{"compound": "GeO6Si2", "space_group": "C2", "system": "+1.6% (001) biaxial strain", "method": "r2SCAN meta-GGA", "lattice constant a [angstrom]": 8.789, "length of lattice vector b [angstrom]": 4.981, "lattice parameter c [angstrom]": 5.465, "ρ_calc [g/cc]": 3.121, "mean distance to the closest neighbouring atom [angstrom]": 1.631, "shortest Ge–neighbor distance in the first coordination shell [angstrom]": 1.736}
{"compound": "O8SiTi3", "space_group": "C2/m", "system": "+1.6% (001) biaxial strain", "method": "PET-OMat-S (machine-learned potential)", "energy relative to the unstrained structure [meV atom⁻¹]": 5.413, "average in-plane stress (tensile positive) [GPa]": 5.473}
{"compound": "CNb2", "space_group": "P-3m1", "measured": "CNb2 (phase not stated): formation enthalpy -45.4 kcal/mol, or -0.656 eV/atom (298 K)", "method": "r2SCAN meta-GGA", "remark": "doubtful: it includes the strain energy of another functional's geometry", "formation enthalpy [eV/atom]": -0.63}
{"compound": "GeSi3O8", "space_group": "C2", "system": "-1.2% uniaxial strain along [010]", "method": "rigid-ion Morse (force field)", "cell volume per atom [Å^3/atom]": 14.3}
{"compound": "Li2NiO8V3", "space_group": "P31c", "method": "PBE+U", "maximum atom-resolved spin moment [μ_B]": 1.790}
{"compound": "Ga5Al2SbAs6", "space_group": "R3m", "system": "at 2 GPa", "method": "DFT (PBEsol)", "lattice constant a [angstrom]": 4.018, "lattice parameter c [angstrom]": 69.01, "ρ_calc [g/cc]": 5.028, "mean distance to the closest neighbouring atom [angstrom]": 2.444, "shortest As–neighbor distance in the first coordination shell [angstrom]": 2.430, "longest As bond length in the first coordination shell [angstrom]": 2.451}
{"compound": "O4Pb3Sn", "space_group": "Pm", "system": "(001) in-plane biaxial strain of +2%, no out-of-plane cell relaxation", "method": "rev-vdW-DF2", "remark": "doubtful", "hole conductivity effective mass (directional harmonic mean) [m0]": 1.066}
{"compound": "Ga", "space_group": "Cmce", "system": "-3.6% (001) biaxial strain", "method": "DFT (PBEsol)", "near-Fermi-level density of states (DOS, window half-width ≈ 0.2 eV) [states/eV per atom]": 0.218, "energy relative to the unstrained structure [meV atom⁻¹]": 20.20, "average in-plane stress (tensile positive) [GPa]": -4.845}
{"compound": "Cu2GaO8Sc3", "space_group": "R-3m", "system": "+1.5% (11-20) biaxial strain", "method": "HSE06 hybrid DFT", "net magnetization [Bohr magnetons per atom]": 0.14}
{"compound": "HfPtSi", "space_group": "F-43m", "system": "uniaxial strain ∥ [001]: +3%, transverse dimensions constant", "method": "rev-vdW-DF2", "calculated minimum direct band gap [eV]": 1.937}
{"compound": "CoRh", "space_group": "P3m1", "system": "ordered P3m1 structure with 12% unlike-atom pairs", "method": "MACE-MPA-0 (machine-learned potential)", "cell volume per atom [Å^3/atom]": 12.8}
{"compound": "Ba2MoO8W", "space_group": "I-4", "method": "HSE06@PBE", "calculated energy band gap [eV]": 5.96}